Computed values

crystal & space group & system & functional & remark & ΔH$_{f}$ [eV atom⁻¹] & experiment \\
\hline
rutile SnO$_{2}$ & P4$_{2}$/mnm & started as rutile & MS2 & doubtful: it includes the strain energy of another functional's geometry & -1.79 & formation enthalpy = -580.2 kJ/mol \\